DFT results

DD-PBE0 on HSE06 geometries run on gallium mononitride (GaN), Mn substitutional on Ga, charge -1, spin 5/2, about C3v symmetry, nucleus: Ga with 4 N at 1.91 to 1.96 Å, 3.18 Å from the atom with the most spin, mean of 3 alike (remark: the isotropic part lacks core polarization) finished: isotropic ⁶⁹Ga hyperfine coupling a = 9.00 MHz, axial ⁶⁹Ga hyperfine coupling b (A∥ = a + 2b) = 0.61 MHz